At the transition-state theory on r2SCAN+rVV10 level, a single Zr adatom on Rh(100) (remark: this method missed its lab check on barriers; the program warned about an electronic state) shows a hop frequency per pathway in the easiest direction at 25 °C of 0.16 s⁻¹, a hop frequency per pathway in the easiest direction at 100 °C of 68 s⁻¹, a hop frequency per pathway in the easiest direction at 250 °C of 68000 s⁻¹ and a hop frequency per pathway in the easiest direction at 400 °C of 3.1e+06 s⁻¹.